HSE06-D3(BJ)//r2SCAN+rVV10 gives the etch step F2(g) → F (on a further Si) + F (on its neighbour Ge and a further Si), with the surface's Ge-Si parted (the first reaction of F2 near the Si-Ge back bond of (*Ge)2SiF2; once the site has reacted with 1 F2; Ge in place of two of the site's Si neighbours) on Si(100)-(2×1) surface with every surface dimer terminated by one F per atom (A = 1.18 nm² per surface cell) (remark: not checked against measurements) an adsorption energy E_ads prior to reaction, with negative values for exothermic adsorption of -0.04 eV and a reaction energy ΔEr from the isolated reactants to the product of -5.37 eV.

rev-vdW-DF2//r2SCAN+rVV10 gives the etch step (*O)3SiH + H2O(g) → (*O)2SiH(OH) + *OH (H2O breaking the Si-O back bond) on α-cristobalite SiO2(101) with 4.9 single silanols per nm² (1.63 nm² cell) (remark: not checked against measurements) an adsorption energy E_ads prior to reaction, with negative values for exothermic adsorption of -0.63 eV, a reaction energy ΔEr from the isolated reactants to the product of 0.49 eV and a reaction energy relative to the separated reactants, at the most favorable site found of -0.11 eV.